formula & case & method & remark & result \\
\hline
amorphous-phase LaAlO3 & reaction La-O + CH3OH → La-OCH3 + H-O of one molecule with one La-O bond, one 2.45 Å bond, chosen for its low-lying saddle point, between the attacked La (bonded to 7 O) and the leaving O (bonded to 1 Al and 2 La, at 96° and 122° to the bond) & rev-vdW-DF2 on r2SCAN+rVV10 geometries & the same calculation in r2SCAN+rVV10 missed its lab check on reaction energies; a learned potential made the glass; other bonds change too; the search is unsure in glasses with a metal; the molecule falls apart with no barrier; the attacked bond doesn't fully break; includes a lasting rearrangement of the glass & reaction energy ΔE referenced to the isolated molecule and the bare glass, negative if favorable 0.08 eV \\
decomposition of Si2H6* to SiH3SiH2* + H* over silicon-terminated NbSi2(10-12) with preadsorbed iodine (5.2 atoms/nm²) & periodic surface cell of 1.53 square nanometres & RPBE//rev-vdW-DF2 & not checked against measurements; the surface itself rearranges; an adsorbed state may be short-lived; the layer rearranges into a higher form than its reference, and a lower one may exist & reaction energy for separately adsorbed reactants and products -0.63 eV \\
otherwise bare Si(001)-2×1 surface with a full top layer of As atoms & reaction Ga (adatom) + As (top layer) → Ga (top layer) + As (adatom) (an adatom's exchange into the top layer), 2.36 nm² simulation cell & rev-vdW-DF2//r2SCAN+rVV10 & not checked against measurements & ΔrE 0.46 eV \\
H transfer from adsorbed SiHN(CH3)2 to the Ni/Si-terminated NiSi(010) surface (unit cell with b < a < c) to give SiN(CH3)2* and H* & - & rev-vdW-DF2 & not checked against measurements & reaction energy for separately adsorbed reactants and products -0.02 eV \\